DFT results

According to HSE06 hybrid DFT, trigonal Ba3Ga2ZrO8 in P-3m1 has a theoretical bandgap energy of 5.42 eV.

According to HSE06 hybrid DFT, monoclinic SbO2F in Cc has a theoretical bandgap energy of 3.23 eV.

At the r²SCAN+U+rVV10 level, trigonal KMnAsCl6 in P312 shows a theoretical bandgap energy of 3.66 eV.

According to HSE06 hybrid DFT, FeRh2O6 in P-31m has a theoretical bandgap energy of 0.00 eV.

At the HSE06 hybrid DFT level, tetragonal CeMnAsO in P4/nmm shows a theoretical bandgap energy of 1.67 eV.

At the HSE06 hybrid DFT level, monoclinic Ca2BiFeO6 in C2/m shows a theoretical bandgap energy of 2.13 eV.

According to HSE06 hybrid DFT, rhombohedral Sb2Se3 in R-3m has a theoretical bandgap energy of 0.32 eV. Experiment gives Sb2Se3 (Pnma) a band gap of 1.2 eV (300 K).

According to HSE06 hybrid DFT, tetragonal Ba2FeSnO6 in P4/mmm has a theoretical bandgap energy of 0.00 eV.

At the HSE06 hybrid DFT level, monoclinic C11H21NO4 in P21 shows a theoretical bandgap energy of 6.67 eV.

According to HSE06 hybrid DFT, trigonal KBaGaF6 in P312 has a theoretical bandgap energy of 8.17 eV.

According to HSE06 hybrid DFT, Cs8As2Se in Immm has a theoretical bandgap energy of 1.02 eV.

At the HSE06 hybrid DFT level, AuNpO5 in C2/m shows a theoretical bandgap energy of 1.65 eV.

According to r²SCAN+rVV10, monoclinic La6As2PTe3 in C2/m has a theoretical bandgap energy of 0.00 eV.

At the HSE06 hybrid DFT level, triclinic Mn5In3O12 in P1 shows a theoretical bandgap energy of 0.00 eV.

According to HSE06 hybrid DFT, triclinic C14H18N2O3S in P-1 has a theoretical bandgap energy of 3.60 eV.

According to HSE06 hybrid DFT, LiLaEuSe3 in C2/m has a theoretical bandgap energy of 1.03 eV.

At the HSE06 hybrid DFT level, rhombohedral Li4Dy3HoTe8 in R-3m (remark: 4f levels left out) shows a theoretical bandgap energy of 1.54 eV.

According to HSE06 hybrid DFT, tetragonal MnIn3Cl5 in I4/mcm has a theoretical bandgap energy of 2.51 eV.

According to HSE06 hybrid DFT, monoclinic Rb2YScSe4 in P2/m has a theoretical bandgap energy of 2.47 eV.

According to HSE06 hybrid DFT, RbPdHCl6 in P-1 has a theoretical bandgap energy of 2.06 eV.

According to r2SCAN meta-GGA, rhombohedral Fe3Rh3Si2 in R3m has a theoretical bandgap energy of 0.00 eV.

According to r2SCAN meta-GGA, hexagonal CaRhAs in P-62m has a theoretical bandgap energy of 0.00 eV.

At the HSE06 hybrid DFT level, CuGaBr4 in P-42c shows a theoretical bandgap energy of 3.31 eV.

According to HSE06 hybrid DFT, CaBrCl in P21/m has a theoretical bandgap energy of 5.97 eV.